crystal & space group & system & method & E$_{surf}$ [J/m²] \\
\hline
B6 Co21 Ge2(110) & Fm-3m & - & r²SCAN & 2.47 \\
Mn7 O12 Sm1(310) & Im-3 & - & r²SCAN & 1.44 \\
Ga1 S5 Sb1 Sr2(011) & Pnma & - & r2SCAN+rVV10 & 0.38 \\
MnPt4 & Cmmm & (010) surface & r²SCAN & 1.86 \\
KY5S8 & C2/m & (20-1) surface & r²SCAN & 0.38 \\
Mn3 Mo2 Si1(10-10) & P6$_3$/mmc & - & r²SCAN & 2.37 \\
MgRh2P & Pnma & (101) surface & r²SCAN & 1.50 \\
Mn2Ge & P63/mmc & (10-12) surface & r²SCAN & 1.17 \\